DD-r2SCAN predicts that the (Y(Zr) + Vac(O)) complex in HfZrO₄ in #7 (on the O site with 1 Hf + 2 Zr neighbours at a mean 2.11 Å, net spin 1 μB at charge +2 and 0 μB at charge +1) (remark: such values missed their lab check) has an effective vibrational quantum ħΩ at charge +2 along the generalized coordinate Q between charge states +2 and +1 of 28 meV, a structural relaxation energy of the q = +1 state from the atomic positions of the q = +2 state of 1.42 eV, a Huang–Rhys factor in charge state +1, starting from the geometry of charge state +2 of 40, an effective vibrational quantum ħΩ at charge +1 along the generalized coordinate Q between charge states +2 and +1 of 31 meV and an emission FWHM at 0 K for electron capture in charge state +2 of 0.58 eV.

rev-vdW-DF2 on r2SCAN+rVV10 geometries predicts that a single H atom on free-standing monolayer 1H-MoS₂ with O substituting one S in the top layer (at the transition state for passing through) has a total magnetization of 1 μB.

r2SCAN with semicore states predicts that an In atom (bonded to 6 O at 2.07 to 2.39 Å) (the lower in coupling of 2 such) in a-In-Zn-O (cation ratio In:Zn = 5:1) (defect-free, quenched sample 3) (remark: such values missed their lab check, which had only other elements; a learned potential made the glass) has a C_Q (e²qQ/h) of ¹¹⁵In of -328 MHz.

rev-vdW-DF2 on r2SCAN+rVV10 geometries predicts that one Ne atom in GeSe₂ in the amorphous state (at one cell's bottleneck, centred 2.62 Å from the nearest atom of the undisturbed glass, closest contact Ne to Se 2.84 Å) (remark: not checked against measurements; a learned potential made the glass) has a permeation activation energy E_P (maximum along the most favorable pathway through the glass, measured from the free gas) of 0.43 eV and an overall diffusion barrier along the optimal minimum-energy path (MEP) through the glass, referenced to the lowest-energy site of 0.52 eV.

harmonic transition-state theory on RPBE//rev-vdW-DF2 gives the reaction Rh(acac)(cod)* → Rh(CH3C(O)CHC(CH2)O)(cod)* + H* on Rh(211) precovered with 7.3 CO per nm² (1.78 nm² cell, acac: acetylacetonate, cod: 1,5-cyclooctadiene) (remark: the barrier may be too high, as the path starts above the reactants' lowest state; may be too fast, as any rise to the separated fragments isn't counted; the reactant is unbound in this method, so this means little) a log10 of the forward rate constant in s⁻¹ at 200 °C of -1.8, a log10 of the forward rate constant in s⁻¹ at 300 °C of 0.6 and a log10 of the forward rate constant in s⁻¹ at 400 °C of 2.3.

DD-r2SCAN gives the (Ge(Al) + Ti(Al)) complex in AlN (in its lowest form at each charge) (remark: not checked against measurements) an Ω_rel for q = +1 with E_F at the valence-band maximum of 5.2 Å3, a relaxation volume for q = +1, E_F at the CBM of 12.3 Å3, a strain derivative of the defect formation energy, dE_f/dε, for biaxial tension in the (001) plane, q = +1, E_F at the VBM of -45 meV/%, a strain derivative of the defect formation energy for uniaxial stress along [100] (tensile strain positive), charge state +1, E_F at the VBM, minimum over defect orientations of -29 meV/% and a strain coefficient of the formation energy (tension positive) for uniaxial loading along [100] with free lateral relaxation, most positive over orientations, charge +1, Fermi level at E_V of -10 meV/%.

DFT (PBEsol) gives the band of the twist of CH2 bonded to two C (one mode per cell) at the reacting site after the step O-H* + O-Si(nPr)Cl2* → (O)2Si(nPr)Cl* + HCl (earlier: Si(nPr)Cl3 binds at O-H and loses Cl as HCl) on a-SiO₂ with 4.1 surface OH sites per nm² (1.5 nm² cell) (remark: such values missed their lab check in r2SCAN+rVV10; one small patch, and a learned potential made the glass; the product may have lower forms) a harmonic vibrational wavenumber ν̃ of 1283 cm-1.

HSE06-D3(BJ)//r2SCAN+rVV10 gives the reaction MnH2* → Mn vacancy + MnH2(g) at a top Mn atom (originally bonded to 5 Cl) on MnCl₂(101̄4) facet (1.58 nm² cell) (remark: not checked against measurements; a state may be metastable) a desorption energy of the volatile etch product of 2.54 eV.

r2SCAN meta-GGA gives antimony diffusion by exchange with a vacancy in Mo₃Si in #223 (on Mo's site, paired with a vacancy of Mo) (remark: this method missed its lab check; an upper bound) an extrinsic diffusion activation energy (fixed vacancy concentration) of 1.38 eV.

DD-PBE0 on HSE06 geometries gives Au on Ga's site in wurtzite GaN in P63mc (charge -1, spin 1/2, about C3v symmetry, nucleus: Ga with 4 N at 1.92 to 1.96 Å, 3.21 Å from the atom with the most spin, mean of 3 alike) (remark: the isotropic part lacks core polarization) an A_iso(⁶⁹Ga) of -42.9 MHz and a b(⁶⁹Ga) (axial hf term, A∥ = a + 2b) of 1.00 MHz.

transition-state theory on rev-vdW-DF2//r2SCAN+rVV10 predicts that the reaction Si-H* + Al(iBu)3 → Si-Al(iBu)2* + isobutane (ligand exchange on a hydrogen-ended surface) on H/Si(100)-(2×1) with one H at each end of every dimer (1.18 nm² cell) (remark: not checked against measurements; crowded by its periodic images) has a log10 k for the surface reaction of the adsorbed reactant (k in s⁻¹, 100 °C) of 1.3, a log10 k for the surface reaction of the adsorbed reactant (k in s⁻¹, 200 °C) of 3.7, a log10 k for the surface reaction of the adsorbed reactant (k in s⁻¹, 300 °C) of 5.3 and a log10 k for the surface reaction of the adsorbed reactant (k in s⁻¹, 400 °C) of 6.4.

HSE06 hybrid DFT predicts that N replacing O near the interface of an amorphous SiO₂ layer on amorphous InGaZnO₄ (5.5 Å into the amorphous SiO2 from interface 1, at a site bonded to 2 Si) (remark: one site in one model; this method missed its lab check) has an isotropic HFCC (14N) of the atom with the largest spin population, charge state +4 of 17.3 MHz.

r2SCAN-D4//ωB97X-D3(BJ) predicts that the product complex of the gas-phase protolysis Ru(MeCp)2 + N2H4 → Ru(NH2NH)(MeCp) + MeCpH (singlet; MeCpH: 1-methylcyclopentadiene) (remark: not checked against measurements) has an enthalpy minus the summed enthalpies of the isolated reactants, all at 298 K of 89.6 kJ/mol.

HSE06 on r2SCAN geometries gives a Ga atom (with a share of the trapped electrons; neighbours O at 1.85, 1.90 and 1.93 Å; nearest metal Ga at 2.47 Å; 3.62 Å from the defect) at interstitial H (charge -1; as a hydroxyl; nearest metals Ga at 2.4 Å, Ga at 2.4 Å, Ga at 2.6 Å, Ga at 2.6 Å and Ga at 2.6 Å) in Ga₂O₃ in the amorphous state (remark: such values missed their lab check; a learned potential made the glass; metals trap two of the electrons; includes a lasting rearrangement of the glass) a ⁷¹Ga QCC (C_Q) of -22.2 MHz and an asymmetry parameter η of the electric field gradient tensor of 0.75.

PBEsol ΔSCF on r2SCAN+rVV10 geometries predicts that a C atom (bonded to O and Co, and to 3 Co of the surface; one of 2 alike) of intact adsorbed CoCp(CO)2 on clean (0001) surface of cobalt (coverage 1.19 per nm²) (remark: not checked against measurements) has a vacuum-referenced C 1s binding-energy shift ΔE_b (adsorbate-free work function φ added) from C attached to O and Co in gaseous (η⁵-C₅H₅)Co(CO)₂ of -2.18 eV.

rev-vdW-DF2//r2SCAN+rVV10 predicts that the etch step (*Ge)GeH2Cl + HF(g) + H2O(g) → *GeH + GeH2ClF(g) + H2O(g) (HF breaking the last Ge-Ge back bond, with H2O as the proton's relay) on Ge(111) surface with each topmost Ge atom bonded to one H atom (1.25 nm² cell) (remark: r2SCAN+rVV10 missed its lab check on barriers; a barrierless path may exist) has an activation energy from the adsorbed state of 1.44 eV, a barrier height relative to the separated reactants of 0.66 eV and an activation energy of the reverse reaction starting from the adsorbed products of 1.00 eV.

ωB97X-D3(BJ) predicts that gaseous Se(NH2)(OtBu) (name: amido(tert-butoxo)selenium) has a distance between Se and N of 1.802 Å, a distance between Se and O of 1.794 Å and an angle N-Se-O of 104 deg.

unimolecular rate theory on ωB97M-V//PBE0-D3(BJ) predicts that gaseous Zn(C2H5)2 (10 Pa in 100 Pa of N2) (remark: this method missed its lab check on main-group rates; faster routes may be missing) has a lg(k/s⁻¹) at 100 °C, total for one-step unimolecular decomposition of -14.2, a lg(k/s⁻¹) at 200 °C, total for one-step unimolecular decomposition of -8.5, a lg(k/s⁻¹) at 300 °C, total for one-step unimolecular decomposition of -4.7, a lg(k/s⁻¹) at 400 °C, total for one-step unimolecular decomposition of -1.7 and a T_dec (total one-step unimolecular decomposition rate = 0.01 s⁻¹) of 390 °C.

binary-encounter-Bethe (BEB) theory on Hartree-Fock orbitals with an ωB97M-V threshold gives gaseous [GaH3]2 (name: gallium trihydride dimer) (remark: this method missed its lab check) a maximum total electron-impact ionization cross section of 8.09 Å².

r2SCAN meta-GGA predicts that an O atom (bonded to 3 Ga; 3.42 Å from the defect) at interstitial H (charge -1; as a hydroxyl; nearest metals Ga at 2.5 Å, In at 2.7 Å, Ga at 3.1 Å, In at 3.2 Å and Ga at 3.2 Å) in a-In-Ga-O (cation ratio In:Ga = 1:2) (remark: not checked against measurements; a learned potential made the glass; the structure isn't a minimum in HSE06; metals trap two of the electrons, and in HSE06 such forms are almost never as stable as charge +1; includes a lasting rearrangement of the glass; without the cell's charged background, about 0.2 eV higher per unit of positive charge; with the core hole its sign may differ) has an initial-state contribution to the O 1s binding energy shift from the average over O atoms in the defect-free film of -0.11 eV and an initial-state O 1s core-level binding energy shift relative to the same atom in the defect-free structure of 0.07 eV.

r2SCAN+rVV10 gives the AbA AbA-stacked bilayer of MoSSe (S-Mo-Se from the bottom) over MoSSe (Se-Mo-S from the bottom) (under a vertical pressure of 2 GPa, sites lettered from the bottom, anions in capitals) (remark: not checked against measurements) an energy (enthalpy) difference with respect to the AbA BcB configuration of 142.82 meV per unit cell and an interlayer distance between facing atomic planes of 3.448 Å.

CCSD(T) with a fixed core hole on r2SCAN+rVV10 geometries gives a Cl atom (bonded to Si) of gaseous chlorotrimethylsilane (SiMe3Cl) (isolated molecule) an E_B(Cl 2p3/2) − E_B(Cl 2p3/2, Cl bonded to H in HCl gas) of -1.95 eV.

r2SCAN+rVV10 gives polar orthorhombic (Pca21) Hf₀.₅Zr₀.₅O₂ with La on 6.25% of the cation sites and W on 3.12% of the cation sites (stress-free, one quasi-random Zr15Hf14La2WO64 cell, lowest unconstrained path found for polarization reversal in 32 formula units) (remark: not checked against measurements) a ferroelectric switching barrier of 23.5 meV per formula unit.

optB88-vdW on rev-vdW-DF2 geometries gives an ordered monolayer of the alkyne C8H6 (R-C≡CH → RCC* + ½ H2, R = phenyl) on bare TiN(100) (4.48 molecules per nm², 2 per cell) (remark: this kind of calculation missed its lab check; such changes were mostly too negative; noisy by about 0.05 eV) an overlayer-induced change in work function ΔW of 0.88 eV.